Within r²SCAN+rVV10, the removal of one surface atom as Ni(g) on clean Ni(100) surface after uptake of 25.0 H atoms/nm² (0.96 nm² surface cell) (remark: not checked against measurements; a rebuilt layer, which a real surface needn't reach; an upper bound; its electronic state is in doubt) is found to have a removal energy (at the easiest site found, with any ligands taken from the surface) of 5.32 eV.